r2SCAN predicts that tetragonal Ca₂HoZn₃ (P4/mmm) has a bulk modulus of 45 GPa.

r²SCAN+rVV10 predicts that trigonal LiZr₃Te₆ (P3̄m1) has a bulk modulus of 33 GPa.

r2SCAN gives monoclinic Cu₂HgSiTe₃Se (Cm) a bulk modulus of 56 GPa.

r²SCAN+rVV10 gives tetragonal ordered ZnGe₀.₅Si₀.₅P₂ (I4̄) a bulk modulus of 91 GPa.

r²SCAN+rVV10 predicts that tetragonal ZnSe₂ (P4̄2₁m) has a bulk modulus of 28 GPa.

r2SCAN gives rhombohedral CaMnTe₂ (R3̄m) a bulk modulus of 47 GPa.

r2SCAN predicts that cubic Hf₂C (Fd3̄m) has a bulk modulus of 153 GPa.

r2SCAN gives CsCl-type LuRh a bulk modulus of 135 GPa.